First-principles data

- V2Ru3Ir (P2/m): r²SCAN resistivity times mean free path along worst axis 16.3 ×10⁻¹⁶ Ω m²
- HfPd8Sn2 (C2/m): r²SCAN resistivity times mean free path along worst axis 23.7 ×10⁻¹⁶ Ω m²
- Sc8PtAu2 (C2/m): r²SCAN resistivity times mean free path along worst axis 155 ×10⁻¹⁶ Ω m²
- Ca3In4Sn (Cmcm): r²SCAN resistivity times mean free path along worst axis 55.8 ×10⁻¹⁶ Ω m²
- Pd2Pt9Cu (P4/mmm): r²SCAN resistivity times mean free path along worst axis 7.99 ×10⁻¹⁶ Ω m², spin polarisation of current 2 %
- Pt3BBi (C2/m): r²SCAN resistivity times mean free path along worst axis 16.8 ×10⁻¹⁶ Ω m²
- Ca3CuZn (C2/m): r²SCAN resistivity times mean free path along worst axis 26.2 ×10⁻¹⁶ Ω m²
- La11Zn4Al9 (Cmmm): r²SCAN resistivity times mean free path along worst axis 67.9 ×10⁻¹⁶ Ω m², spin polarisation of current 2 %
- LaYAlSi (Amm2): r²SCAN resistivity times mean free path along worst axis 39.0 ×10⁻¹⁶ Ω m², spin polarisation of current 29 %
- V4Rh5 (I4/mmm): r²SCAN resistivity times mean free path along worst axis 20.4 ×10⁻¹⁶ Ω m²
- Hf3Te2 (I4/mmm): r²SCAN+rVV10 resistivity times mean free path along worst axis 150 ×10⁻¹⁶ Ω m²
- PtAl4B (I41/amd): r²SCAN resistivity times mean free path along worst axis 16.4 ×10⁻¹⁶ Ω m²
- Ti12In3Bi (Pmmm): r²SCAN resistivity times mean free path along worst axis 24.1 ×10⁻¹⁶ Ω m², spin polarisation of current 26 %
- Sc2FeGeSi (C2/m): r²SCAN resistivity times mean free path along worst axis 85.7 ×10⁻¹⁶ Ω m²
- W2RuIr5 (Amm2): r²SCAN resistivity times mean free path along worst axis 13.1 ×10⁻¹⁶ Ω m²
- Ca2Ir4Ga3Al (P-4m2): r²SCAN resistivity times mean free path along worst axis 41.2 ×10⁻¹⁶ Ω m²
- La2In3Al (Fmmm): r²SCAN resistivity times mean free path along worst axis 25.8 ×10⁻¹⁶ Ω m²
- SrCa (P4/nmm): r²SCAN resistivity times mean free path along worst axis 23.8 ×10⁻¹⁶ Ω m², spin polarisation of current 7 %
- Sc8C3ON3 (R-3m): r²SCAN resistivity times mean free path along worst axis 27.6 ×10⁻¹⁶ Ω m²
- CaIrBi2 (P4/nmm): r²SCAN+rVV10 resistivity times mean free path along worst axis 53.2 ×10⁻¹⁶ Ω m²
- TiNb3Ga2 (Cmmm): r²SCAN resistivity times mean free path along worst axis 18.3 ×10⁻¹⁶ Ω m²
- MgNi2Si (Pnma): r²SCAN resistivity times mean free path along worst axis 27.2 ×10⁻¹⁶ Ω m²
- La3Ni4Ga2 (C2/m): r²SCAN resistivity times mean free path along worst axis 26.0 ×10⁻¹⁶ Ω m²
- Gd2Co7-type La2Co7: r²SCAN resistivity times mean free path along worst axis 42.1 ×10⁻¹⁶ Ω m², spin polarisation of current 32 %
- V3Cr2Fe (P4/mmm): r²SCAN resistivity times mean free path along worst axis 15.2 ×10⁻¹⁶ Ω m², spin polarisation of current -33 %
- Ni5Si2 (C2/c): r²SCAN resistivity times mean free path along worst axis 18.0 ×10⁻¹⁶ Ω m²
- Mg3In2Ga (Cmmm): r²SCAN resistivity times mean free path along worst axis 10.0 ×10⁻¹⁶ Ω m²
- TaNb2Ga2 (P4/mbm): r²SCAN resistivity times mean free path along worst axis 28.7 ×10⁻¹⁶ Ω m²
- ZrAu4Al3 (R-3m): r²SCAN resistivity times mean free path along worst axis 22.8 ×10⁻¹⁶ Ω m²
- Ca2MnPd3As4 (P-4m2): r²SCAN resistivity times mean free path along worst axis 65.3 ×10⁻¹⁶ Ω m²
- MgPt5Si (P4/mmm): r²SCAN resistivity times mean free path along worst axis 10.5 ×10⁻¹⁶ Ω m²
- Sr3Au4Si4 (Immm): r²SCAN resistivity times mean free path along worst axis 27.2 ×10⁻¹⁶ Ω m²